Calculated properties

| Crystal | Space group | Functional | Volume [Å³ per atom] |
|---|---|---|---|
| Ca2CrPt7P3 | I-4m2 | r²SCAN | 16.7 |
| Nd5As4O12Cl3 | P2/c, no. 13 | r²SCAN | 16.4 |
| Y2Fe2Ga2C | C2/m | r²SCAN | 16.8 |
| Ba4Se | Pm-3m, no. 221 | r2SCAN+rVV10 | 55.3 |